Simulation summary

Crystal  Space group  System  Method  Result
CdZn4S5  R3m  -  DFT-PBEsol  ΔEf -0.77 eV/atom
NiPd₂Sb  Pmma, No. 51  -  DFT-PBE  maximum local spin moment 0.000 Bohr magnetons
VTaTi₆C₄  Cm, No. 8  at 9 GPa  DFT-PBE  computed band gap 0.00 eV
TiSnTaS6  P3m1  +2% biaxial strain in the (0001) plane  DFT (LDA)  density of states within about 0.2 eV of the Fermi energy 0.319 states/eV per atom
cubic perovskite cesium strontium fluoride  -  -  HSE06@PBE  computed Eg^dir 8.523 eV
TiZr₂HfSe₈  P2/m, No. 10  (100) plane strained biaxially by -1%  rev-vdW-DF2  V/N 23.8 Å3/atom
Ga₄InAsSb₄  R3m, No. 160  (0001) plane strained biaxially by -1%  DFT-PBEsol  V/N 28.2 Å3/atom
BeHgCdTe₃  P3m1, No. 156  -  RPBE  hole conductivity effective mass (directional harmonic mean) 0.163 m_e
VNb₃O₈  Cmmm, No. 65  uniaxial strain ∥ [001]: +1.2%  DFT-PBEsol  density of states within about 0.4 eV of the Fermi energy 0.487 states/eV per atom; spin polarization ratio near the Fermi energy 29.41 %; maximum local spin moment 1.881 Bohr magnetons; E_strain 1.010 meV/atom; σ (uniaxial, tension positive) 2.689 GPa
In2AlP2Sb  I-4m2  +1.5% biaxial strain in the (001) plane  HSE06@PBE  computed Eg^dir 0.868 eV
FeCr₂CSn  P4/mmm, No. 123  -  MACE-MPA-0 (machine-learned potential)  lowest zone-centre optic mode frequency (negative when imaginary) 45.23 cm^-1
Sn₃SiSe₈  P3̄m1, No. 164  (0001) plane strained biaxially by -2.25%  HSE06@PBE  computed Eg^dir 1.254 eV